{"formula": "monoclinic LaCN2Cl", "sg": "P21/m", "xc": "HSE06 hybrid DFT", "computed min. direct gap [eV]": 5.05}
{"formula": "trigonal HfCdN2", "sg": "P3m1", "xc": "r2SCAN meta-GGA", "computed min. direct gap [eV]": 1.45}